formula & space group & theory & result \\
\hline
monoclinic CsF7Rb2Sn2 & C2/m, no. 12 & r2SCAN & electrons per atom (filled shells, Sn 5p) 1.0; band centre from the valence band top (filled shells, Sn 5p) -3.63 eV; electrons per atom (filled shells, F 2p) 5.7; band centre from the valence band top (filled shells, F 2p) -4.02 eV \\
orthorhombic GaSb3Se6 & Cmc21, no. 36 & r2SCAN+rVV10 & energy above hull 91 meV/atom; cohesive energy 3.06 eV/atom; density 5.22 g/cm³; formation energy with spin-orbit coupling -0.293 eV/atom \\
tetragonal CuLa2NRu & P4/mmm, no. 123 & r2SCAN & resistivity times mean free path along worst axis 18.7 ×10⁻¹⁶ Ω m² \\
monoclinic AgBr2ClSr & P21/m, no. 11 & r2SCAN+rVV10 & distance to the next valence band 0.01 eV \\
monoclinic Ir2Ti & C2/m, no. 12 & r2SCAN & field gradient Vzz (Ti) 1.28 ×10²¹ V/m²; field gradient's asymmetry (Ti) 0.42; quadrupole coupling size (Ti) 7.63 MHz; highest NQR line (Ti) 1.61 MHz \\
cubic Cu2NNi6 & Fm-3m, no. 225 & r2SCAN & nearest neighbours (Ni–N) 1.84 Å; nearest neighbours (Ni–Cu) 2.54 Å \\
cubic Ga7Zn & Fm-3m, no. 225 & r2SCAN & elastic constant (C11) 66.0 GPa; elastic constant (C12) 57.5 GPa; elastic constant (C44) 7.5 GPa \\
Fe3Ni12Al & P4/mmm & r2SCAN & field gradient Vzz (Al) -0.06 ×10²¹ V/m²; field gradient's asymmetry (Al) 0.00; quadrupole coupling size (Al) 0.196 MHz; highest NQR line (Al) 0.059 MHz \\